Simulation summary

a free-standing (111) film of 4 cation layers cut from polar orthorhombic (Pca21) HfO2, polar axis c, bare by r2SCAN+rVV10 (remark: not checked against measurements) => energy of the crystal that it was cut from relative to the bulk monoclinic (P21/c) phase 44.8 meV per cation, vacuum level at the polarization's positive face minus that at its negative face -1.76 eV